We ran r²SCAN on orthorhombic Ba3Zn2(BO3)3F (Pnma, orthorhombic) and found that its hole mass along the b-axis is 13 m₀ and its m*h,∥c is 14 m₀.